Computed values

DFT (LDA) predicts that PbCaZr2O6 (I-42m) has a calculated smallest direct gap of 3.314 eV.
GW (G₀W₀@PBE) predicts that Si5Ge3 (P-43m) has a calculated smallest direct gap of 0.937 eV.
DFT (r2SCAN) gives 2H-SiC (P63mc) (+2% biaxial strain in the (11-20) plane) a calculated smallest direct gap of 4.393 eV. In experiments on unstrained SiC (3C, F-43m), the smallest direct gap is 6.0 eV (298 K).
DFT (r2SCAN) gives ordered Ga0.5Al0.5N (R3m) a calculated smallest direct gap of 3.196 eV.
DFT-PBEsol gives MgO7Si2Sn (C2) (+1.12% shear strain between [001] and [010]) a calculated smallest direct gap of 3.233 eV.
DFT (r2SCAN) gives ordered CdSe0.25Te0.75 (Pmm2) (-3% biaxial strain in the (100) plane) a calculated smallest direct gap of 0.958 eV.
HSE06@PBE predicts that CdMg2O4Zn (C2/m) has a calculated smallest direct gap of 3.880 eV.
HSE06@PBE gives MgCd2ZnTe4 (Cm) (-1% uniaxial strain along [001]) a calculated smallest direct gap of 1.696 eV.
rev-vdW-DF2 predicts that BaBr2Cl4Cs2Sn (I4/mmm) (on the lattice of Cs2PbSnBr2Cl4) has a calculated smallest direct gap of 3.148 eV.
DFT-PBEsol gives GeSi5C6 (P3m1) (on the lattice of SnSi5C6) a calculated smallest direct gap of 2.998 eV.
optB88-vdW gives Ga3InS2Se2 (P3m1) (+2% uniaxial strain along [11-20]) a calculated smallest direct gap of 0.613 eV.
PW91 predicts that Ba3ZrTi2O9 (Cmm2) (at 5 GPa) has a calculated smallest direct gap of 2.395 eV.